DFT results

formula	symmetry	functional	maximum polar LO phonon wavenumber [cm-1]
PdRuSb2Ti2	#122	r²SCAN	281
(UO2)2(C2O4)(OH)2·2H2O	P-1	r2SCAN and r2SCAN+rVV10	3561
AgAl2AuO4	#187	r²SCAN	818
FeSSb	#14	r²SCAN	444